ilmenite-type zinc metasilicate in R-3
functional: rigid-ion Morse (force field)
single-crystal elastic constant C44: 64.14 GPa
Poisson's ratio (Hill): 0.321

Ir3Fe(1 1 1) surface in Pm-3m, 6.5 Å slab
functional: PBE
remark: doubtful
density of states within about 0.2 eV of the Fermi energy: 1.543 states/eV per atom